Task: estimate the B3LYP-D4/C-PCM result for the third intermediate in the aqueous cleavage of the Si-O bond of SiF3-OGe(OH)3 (a cluster model of SiGe's oxide) by water (helped by H3PO4) (3 further explicit waters, etchant at 1 mol/L, associative path; at this point: adduct).
Answer: distance between the central Si and the leaving O 1.650 Å